Computed values

CdI2-type HfS2, chromium interstitial (Cr_i) by HSE (remark: this charge state isn't settled) -> distance from the Cr atom to its nearest neighbour, S (charge +3) 2.45 Å, distance from the Cr atom to its nearest neighbour, S (charge +2) 2.49 Å
Cr on Mo's site beside an adatom of H in free-standing monolayer 2H-MoS2 by HSE (remark: such sites, shapes and spins missed their lab check) -> distance from the Cr atom to its nearest neighbour, S (charge +1) 2.29 Å, Bader charge of the Cr atom (charge +1) 1.21 e, distance from the H atom to its nearest neighbour, S (charge +1) 1.35 Å, height of the H atom above the sheet's outer atomic plane (charge +1) 1.20 Å, Bader charge of the H atom (charge +1) 0.10 e, distance from the Cr atom to its nearest neighbour, S (charge 0) 2.29 Å